1. CoRhNi$_{2}$Cu$_{2}$ in Pmm2, #25, 1 + 1 superlattice: DFT (PBEsol) ΔE$_{f}$ 0.10 eV/atom